Computed values

Crystal	Case	Method	Remark	Nuclear quadrupole coupling constant C_Q of ¹⁷O [MHz]
InGaZnO4 with an amorphous structure	O atom (bonded to 3 In; to 4 In without the defect; 2.45 Å from the defect) at an O vacancy holding one H (charge -1; as H on metal; the missing O was bonded to 3 In and 1 Zn; nearest metals In at 2.1 Å, Zn at 2.3 Å, In at 2.5 Å, In at 2.8 Å and Ga at 3.0 Å)	HSE06 on r²SCAN geometries	such values missed their lab check; a learned potential made the glass; it may ionize in a larger cell; metals trap two of the electrons, and in HSE06 such forms are almost never as stable as charge +1; includes a lasting rearrangement of the glass	6.51